crystal  symmetry  system  functional  substitution energy [eV]
InAsO4  Cmcm  Pb substituting for In, 1 in 8  HSE06  2.75
hexagonal Hf₂S  P6₃/mmc  Re_Hf, 1-in-16 replacement  r2SCAN  1.96